Calculated properties

formula & symmetry & method & result \\
\hline
Mn8Co6Si4Bi5 & No. 65 & r²SCAN & net moment 0.00 μB per atom \\
MnCr22VO72 & No. 6 & r2SCAN+rVV10 & volume 13.7 Å³ per atom \\